Simulation summary

Formula	Symmetry	Functional	Theoretical band gap [eV]
Ba6Au3AsP2	Immm, orthorhombic	GGA-PBEsol	0.54